Calculations on orthorhombic NbRu2Ta2W [Cmmm] (at p = 20 GPa) with optB86b-vdW yield a density of states within about 0.2 eV of the Fermi energy of 0.668 states/eV per atom.